First-principles data

In for Si in plane 2 (site 2, with 4 Si as neighbours) at a contact of amorphous Ti0.33Si0.67 on Si, sample 4 was studied in HSE06+SOC, where its segregation energy relative to the bulk equals -0.857 eV and its change in n-type Schottky barrier height equals 0.292 eV.